Computed values

Calculations on a (001)-oriented SrTiO3/BaZrO3 perovskite superlattice (alternating layers 1 and 1 cation planes thick, mechanically free) with HSE06 on r2SCAN+rVV10 geometries (remark: not checked against measurements) yield a ΔE_f w.r.t. 0.5 SrTiO3 + 0.5 BaZrO3 (both perovskite) of 140.4 meV per formula unit.